Calculated properties

- Mg4Zn4Te7Se (space group Pm): DFT (PBE) hole mass (harmonic mean over directions) 0.331 m_e, energy of mixing from MgZnSe2 and MgZnTe2 in the P3m1 structure 24.80 meV/atom
- CSi3 (space group Imm2, orthorhombic), Si-site B (B_Si) (site 3 of 3), on 1 of 24 sublattice sites: r2SCAN meta-GGA substitution energy 0.89 eV
- lead mercury telluride (PbHgTe2) (space group R3m, rhombohedral), 2D form, layer number N = 1: optB86b-vdW electron effective mass 0.05 electron masses
- indium aluminum gallium telluride (In10AlGaTe12), 2D form: r2SCAN meta-GGA (remark: doubtful) ionization energy 5.58 eV